Compound; Case; Method; Remark; Arrhenius activation energy for desorption of the gaseous product at 250 °C [eV]; log10 of the desorption rate constant of the gaseous product in s⁻¹ at 250 °C
non-crystalline SiO2 with 4.1 surface OH groups per square nanometer; "reaction [C2H2N3]* + Mo(CO)6 → [C2H2N3]Mo(CO)5* + CO at a full inhibitor layer of 1,2,4-triazole (bound by triazole + OH* → C2H2N3* + H2O; 3.4 per nm²), less one molecule per cell,, lateral cell area 1.45 nm², under 10 Pa of gas"; transition-state theory on rev-vdW-DF2//r²SCAN+rVV10; "not checked against measurements; one patch of a glass that a learned potential made; the slab has a lower form; with estimated vibrations"; 0.20; 11.6